Formula & System & Functional & Remark & Energy of the transition state relative to the gas-phase reactant [eV] \\
\hline
reaction CH3OH* → CH3* + OH* on Mo(110) precovered with 1.1 PhMe per nm² & 1.75 nm² cell & rev-vdW-DF2 & this method missed its lab check on clean surfaces' barriers; any barrier to entering the layer is left out & 0.18 \\